First-principles data

Compound & Case & Method & Remark & Result \\
\hline
α-cristobalite SiO2(101) with 4.9 single silanols per nm² & etch step (*NH)(*O)2SiF + HF(g) + HF(g) → (*NH)(*O)SiF2 + *OH + HF(g) (HF breaking the Si-O back bond, with a second HF as the proton's relay; NH in place of one of the site's O neighbours), 1.63 nm² cell & HSE06-D3(BJ)//r2SCAN+rVV10 & - & position of the slab's lowest empty electronic level after the step and loss of any gaseous product (vacuum level set to zero) -1.52 eV \\
2×1-reconstructed Si(100) surface with each dimer atom capped by a single hydrogen atom & reaction Si-H* + TaCl5 → Si-TaCl4* + HCl (ligand exchange on a hydrogen-ended surface), A_cell = 1.18 nm² & HSE06-D3(BJ)//r2SCAN+rVV10 & its k-points omit Γ, so the gap may be too wide & slab ε_LUMO referenced to the vacuum level (after the step, any evolved gas removed) -3.80 eV \\
Si₀.₅Ge₀.₅(100) surface with OH on the Si atom and H on the Ge atom of every dimer, on alternating sides of the dimer row & etch step (*Ge)(*GeH)(*Si)Si(OH) + H2O(g) + H2O(g) → (*Ge)(*GeH)Si(OH)2 + *SiH + H2O(g) (H2O breaking the Si-Si back bond, with a second H2O as the proton's relay), target Si bound before the step to O at 1.66 Å, another Si at 2.36 Å and two Ge neighbours at 2.40 and 2.47 Å, 2.36 Å bond severed, in-plane cell area 1.22 nm² & r2SCAN+rVV10 & its k-points omit Γ, so the gap may be too wide; one random arrangement of the alloy & position of the slab's lowest empty electronic level after the step and loss of any gaseous product (vacuum level set to zero) -2.90 eV \\